Computed values

* Ti4NbN5 [C2/m], interstitial H: r2SCAN change of the cell's net moment with one H atom added 0.00 μB